Simulation summary

According to r2SCAN, a Zn atom (bonded to 5 O; 2.91 Å from the defect) at interstitial H (charge -1; as a hydroxyl; nearest metals Ga at 2.7 Å, In at 2.8 Å, In at 2.8 Å, Zn at 2.9 Å and In at 2.9 Å) in a-InGaZnO4 (remark: not checked against measurements; a learned potential made the glass; it may ionize in a larger cell; metals trap two of the electrons, and in HSE06 such forms are almost never as stable as charge +1; without the cell's charged background, about 0.2 eV higher per unit of positive charge; with the core hole its sign may differ) has an initial-state Zn 1s core-level binding energy shift relative to the Zn average in the defect-free film of 0.06 eV and an initial-state zinc 1s core-electron binding energy minus that of the same atom without the defect of 0.13 eV.